Calculated properties

thermal ALD of MoSi2 on Si-terminated hexagonal MoSi2(10-11) from MoH2Cp2, then SiCl4, then H2, doses: 10 Pa for 2 s then 100 Pa for 10 s then 100 Pa for 10 s, with 5 s purges by a mean-field microkinetic model on rev-vdW-DF2 (worse than guessing on published processes) (remark: this model missed its lab check; growth from the precursor alone may be false; the model has no sink for the precursor's carbon, so any that stays limits growth; no growth of MoSi2; that may be false, as this functional puts deposition too far uphill) -> net growth per cycle of molybdenum at a deposition temperature of 100 °C 0.00 atoms/nm², net growth per cycle of silicon at a deposition temperature of 100 °C 0.00 atoms/nm²
Mo5Si3-on-Mo5Si3(110) thermal ALD (Si-terminated starting surface, Mo(C6H6)2 pulse then Si2H6 pulse), doses: 10 Pa for 2 s then 100 Pa for 10 s, with 5 s purges by a mean-field microkinetic model on optB88-vdW//rev-vdW-DF2 (worse than guessing on published processes) (remark: this model missed its lab check; the model has no sink for the precursor's carbon, so any that stays limits growth; no growth of Mo5Si3, with solid SiC favoured; that may be false, as this functional puts deposition too far uphill) -> net growth per cycle of molybdenum at a deposition temperature of 300 °C 0.00 atoms/nm², net growth per cycle of silicon at a deposition temperature of 300 °C 0.00 atoms/nm², net growth per cycle of molybdenum at a deposition temperature of 400 °C 0.00 atoms/nm², net growth per cycle of silicon at a deposition temperature of 400 °C 0.00 atoms/nm²
Mo thermal ALD on Mo(111) with Mo(C6H6)2 as the precursor and HCOOH as the co-reactant, doses: 10 Pa for 2 s then 100 Pa for 10 s, with 5 s purges by a mean-field microkinetic model on rev-vdW-DF2 (worse than guessing on published processes) (remark: this model missed its lab check; the model has no sink for the precursor's carbon, so any that stays limits growth; saturation is unsure, as dense layers rebuild the surface; no growth of Mo, with solid MoO2 favoured; that may be false, as this functional puts deposition too far uphill) -> net growth per cycle of molybdenum at a deposition temperature of 100 °C 0.00 atoms/nm²